Calculated properties

## KInSe (Cmcm)
PBEsol results
lowest optical phonon at the zone centre (negative if imaginary): 49.34 cm⁻¹

## Mg2CdHgSe4 (Pm, #6)
HSE06 results
lowest optical phonon at the zone centre (negative if imaginary): 23.61 cm⁻¹